DFT results

Within r2SCAN meta-GGA, SrLu2Ga2O7 [I4/mmm] is found to have a formation energy of -2.93 eV/atom.